Simulation summary

At the transition-state theory on RPBE//r2SCAN+rVV10 level, the etch step (*O)SiF3 + Cl2(g) → *OCl + SiClF3(g) (Cl2 breaking the last Si-O back bond; once the site has reacted with 3 HF) on bare α-quartz SiO2(0001), closed by siloxane bridges (1.44 nm² cell) (remark: r2SCAN+rVV10 missed its lab check on barriers; a lower path may exist) shows a log₁₀ of the barrier-crossing rate (s⁻¹ per free site) from the gas phase at 25 °C and 1 Torr of -44.6, a log₁₀ of the barrier-crossing rate (s⁻¹ per free site) from the gas phase at 250 °C and 1 Torr of -24.6 and a log₁₀ of the barrier-crossing rate (s⁻¹ per free site) from the gas phase at 600 °C and 1 Torr of -13.9.